First-principles data

Task: estimate the r2SCAN with semicore states result for an O atom (bonded to 3 Ga at 1.92 to 1.95 Å) in amorphous In-Ga-Zn-O (In:Ga:Zn = 2:3:1) (quenched sample no. 6, free of defects) (remark: such values missed their lab check; a learned potential made the glass).
Answer: C_Q(¹⁷O) 5.23 MHz

Task: estimate the RPBE//r2SCAN+rVV10 result for the reaction O-H* + Hf(NMe2)4 → O-Hf(NMe2)3* + HNMe2 (first ligand exchange) on hydroxylated wurtzite ZnO(10-10), with 3.0 terminal OH, 3.0 bridging OH and 3.0 H2O per nm² (1.34 nm² cell) (remark: not checked against measurements).
Answer: adsorption energy prior to reaction, negative for binding 0.96 eV, ΔE$_{rxn}$ from the separated reactants to the separated products -0.38 eV, ΔE$_{rxn}$ from the separated reactants to the separated products, at the most favourable site found -0.46 eV and product-complex energy relative to the separated reactants (products adsorbed, not yet desorbed) 0.58 eV

Q: What does DFT-PBEsol give for SrHfO$_{3}$ (perovskite, 8 f.u.) with Bi-for-Sr substitution (×2) and Sr vacancy (×1) (cell relaxed to zero stress, most favorable configuration found, in space group Pm, pseudocubic coordinate system with a ≤ b ≤ c) (remark: not checked against measurements; the cell is polar, so this may be a frozen ferroelectric's response; includes local shifts around the defects)?
A: The P$_{ion}$ (formal charges) is 9.0 μC/cm².

Q: What does r2SCAN+rVV10 give for rs-SrO (16-f.u. supercell, 8 Sr replaced with Ba) (SQS, no configurational averaging, zero stress, space group: P1) (remark: not checked against measurements)?
A: The effective number of nearest neighbors around Sr is 5.9, the largest strontium shift from the ideal position is 0.07 angstrom and the largest oxygen shift from the ideal position is 0.15 angstrom.

Task: estimate the HSE06-D3(BJ)//r2SCAN+rVV10 result for the reaction O-H* + ZnEt2 → O-ZnEt* + C2H6 (first ligand exchange) on Ge(100)-(2×1) with OH-Ge-Ge-H dimers, all oriented the same way along the row (slab model with a 1.28 nm² lateral cell) (remark: not checked against measurements).
Answer: adsorption energy prior to reaction, negative for binding -0.83 eV, ΔE$_{rxn}$ from the separated reactants to the separated products -1.42 eV, product-complex energy relative to the separated reactants (products adsorbed, not yet desorbed) -1.59 eV and product desorption energy 0.17 eV

Task: estimate the r2SCAN+rVV10 result for a freestanding (101)-oriented HfO$_{2}$ thin film 6 cation layers thick, cut from the ferroelectric orthorhombic Pca2_1 phase (polarization along c, 1 OH⁻ adsorbed on the positive surface and 1 H⁺ on the negative surface per 36 Å² cell) (remark: not checked against measurements; the bare film is only metastable; sensitive to the arrangement of H).
Answer: ionisation energy change ΔIE from the bare film (bulk band-edge reference, two-face average) -0.41 eV

Task: estimate the r2SCAN with HSE06 band edges result for platinum replacing aluminum (Pt$_\text{Al}$) in monoclinic Al$_{7}$BN$_{8}$ (space group Cm, No. 8) (alloy with ordered site occupancy, 4b crystallographic site with 4 adjacent nitrogen atoms, 1.90 Å away on average) (remark: spin-orbit coupling matters here, and is left out; less sure for a partly filled d or f shell; the host's gap may be too narrow).
Answer: double acceptor level (-1/-2) above E$_{v}$ 3.29 eV and double acceptor level (-1/-2) below E$_{c}$ 1.80 eV

Q: What does DFT-r2SCAN give for Si-on-Ga substitution close to the interface of a pseudomorphic Al$_{0.25}$Ga$_{0.75}$N layer on GaN(0001) (at a depth of 3.6 Å in GaN, measured from interface 1 between its Ga face (0001) and Al$_{0.25}$Ga$_{0.75}$N) (remark: one site in one model; shallow levels aren't counted)?
A: The charge state with the lowest formation energy at every Fermi level in the GaN gap is 1 e.

Q: What does r2SCAN+rVV10 give for the etch step (*Si)2GeCl2 → the surface without it + GeCl2(g) (GeCl2 leaving; once the site has reacted with 1 HCl) on Si0.5Ge0.5(100)-(2×1), with one Cl on each dimer atom (at the Ge that starts bonded to Cl at 2.17, Cl at 2.19, Si at 2.41 and Si at 2.43 Å, whose 2.43 Å bond breaks, whose 2.41 Å bond breaks, 1.22 nm² cell) (remark: includes the strain of a crowded layer; its k-points omit Γ, so the gap may be too wide; one random arrangement of the alloy)?
A: The slab HOMO energy vs. vacuum before the reaction step is -6.31 eV, the LUMO level of the slab before the etch step (E$_{vac}$ = 0) is -4.84 eV, the highest occupied energy level of the slab relative to vacuum after the reaction step and removal of any gaseous product is -6.25 eV and the vacuum-aligned lowest unoccupied level of the product slab, free of gaseous products is -5.61 eV.

Task: estimate the PBEsol + non-self-consistent spin-orbit coupling on rescaled r2SCAN geometries result for an unsupported 1.43-nm-thick nanosheet with (001) faces, made of tetragonal Ru$_{2}$Al$_{3}$ (space group I4/mmm, No. 139) (atomic layers: 10, termination: Al on Ru (both surfaces), as-cut outer layer spacing: 1.26 Å).
Answer: g(E$_{F}$), electronic density of states per atom at the Fermi level 0.206 states/(eV atom)

Q: What does ωB97M-V/SMD//B3LYP-D4 give for the aqueous Al(NH$_{2}$)$_{2}$(NH$_{3}$)-NHAl(NH$_{2}$)$_{2}$(NH$_{3}$) + HCl reaction (Al–N cleavage, AlN cluster model) (adduct-free direct pathway, 1 M etchant as a preformed complex, 3 added explicit waters) (remark: this method missed its lab check; the metal has fewer neighbors than in many solids, so may react far more easily than its film; the metal may hold too few waters; ωB97M-V's barriers on metals are below measured ones; forms with a further bridge, which can be much lower, were left out)?
A: The gas-phase electronic energy term in the Gibbs free energy barrier ΔG‡ at 25 °C is 122.2 kJ/mol, the continuum solvation term of the activation Gibbs energy ΔG‡ at 25 °C is -9.1 kJ/mol, the ZPE correction to the activation free energy at 25 °C is -9.5 kJ/mol, the thermal enthalpy component of the free energy barrier at 25 °C is 1.3 kJ/mol and the entropy correction (-TΔS) to the Gibbs activation energy at 25 °C is -3.8 kJ/mol.

Task: estimate the DFT-r2SCAN result for an O atom (bonded to 3 In and 1 Zn; 3.25 Å from the defect) at an O vacancy holding two H (charge 0; as two H on metals; the missing O was bonded to 2 In and 1 Ga; nearest metals In at 1.8 Å, In at 2.1 Å, Ga at 2.9 Å, In at 3.2 Å and In at 3.5 Å) in amorphous In-Ga-Zn-O (In:Ga:Zn = 10:1:1) (remark: not checked against measurements; a learned potential made the glass; with the core hole its sign may differ).
Answer: initial-state O 1s core-level binding energy shift relative to the O average in the defect-free film 0.14 eV and initial-state ΔBE(O 1s) vs. the same atom without the defect 0.11 eV